Within r2SCAN+rVV10, a neutral S atom on Ge's site in clean germanium (001) 2×1 surface under an equibiaxial in-plane strain of −3.0% (slab model with a 1.20 nm² lateral cell) (remark: this method missed its lab check; includes a rearrangement of the surface; the dopant has lost some of that site's bonds) is found to have an E$_{seg}$, 9th → 3rd layer, between dimer rows (negative if favorable) of -0.65 eV and an energy change on moving the atom from the ninth to the fourth layer, beneath a dimer row of -1.11 eV.
A neutral Sn atom on C's site in clean diamond(001)-2×1 slab (slab model with a 1.01 nm² lateral cell) was studied in rev-vdW-DF2//r2SCAN+rVV10 (remark: r2SCAN+rVV10 missed its lab check; includes a rearrangement of the surface; its electronic state is in doubt), where its E$_{seg}$, 9th → 3rd layer, between dimer rows (negative if favorable) equals -4.23 eV, its energy change on moving the atom from the ninth to the third layer, beneath a dimer row equals -2.90 eV, its layer-9-to-layer-4 segregation energy, inter-row position, negative values favour segregation equals -3.05 eV, its energy change on moving the atom from the ninth to the fourth layer, beneath a dimer row equals 2.16 eV and its ΔE(9→6), negative when favorable equals -0.19 eV.
Within r2SCAN+rVV10, a neutral Bi atom on Si's site in clean 2×1 two-atomic-layer Ge film on Si(001) (slab model with a 2.36 nm² lateral cell) (remark: this method missed its lab check; may include the trapping of the dopant's carrier; the reference's carrier lies at the surface, so it depends on that one's depth) is found to have an E$_{seg}$, 9th → 3rd layer, between dimer rows (negative if favorable) of -0.59 eV, a layer-9-to-layer-4 segregation energy, inter-row position, negative values favour segregation of -0.37 eV, an energy change on moving the atom from the ninth to the fourth layer, beneath a dimer row of -0.25 eV and a ΔE(9→6), negative when favorable of -0.17 eV.